DFT results

Task: estimate the MACE-MPA-0 (machine-learned potential) result for P at the O position (P_O) in 3R-silver aluminate (1 in 26).
Answer: ΔE_sub 5.93 eV

Task: estimate the PET-OMat-S (machine-learned potential) result for Pb at the Ge position (Pb_Ge) (site 1 of 2) in Ge5TeY8 (space group I-4, no. 82) (1 in 10).
Answer: ΔE_sub 0.90 eV

Q: What does r2SCAN+SOC give for Ag at the Pd position (Ag_Pd) in CoFeP2Pd2 (space group P-4m2, no. 115) (1 in 8)?
A: The ΔE_sub is 1.03 eV.

Task: estimate the DFT (PBEsol) result for Sn at the In position (Sn_In) in ordered InP0.25As0.5Sb0.25 (space group I-42m, no. 121) (1 in 16).
Answer: ΔE_sub 0.68 eV

Task: estimate the r2SCAN meta-GGA result for Ti substituting for Nb in NbRh4Al5 (space group P4/mmm) (1 in 4).
Answer: ΔE_sub -0.31 eV

Task: estimate the HSE06 hybrid DFT result for S at the O position (S_O) (4-fold site) in Ba2NaO9Ta3 (space group P-3m1, no. 164) (1 in 18).
Answer: ΔE_sub 3.60 eV

Q: What does BEEF-vdW give for Pb at the In position (Pb_In) in ordered Zr3In0.5Al0.5 (space group P4/mmm, no. 123) (1 in 4) (remark: doubtful: it includes the strain energy of another functional's geometry)?
A: The ΔE_sub is 0.42 eV.

Task: estimate the PET-OMat-S (machine-learned potential) result for Si at the Bi position (Si_Bi) in BiF6Rh (space group R-3, no. 148) (1 in 4).
Answer: ΔE_sub -1.28 eV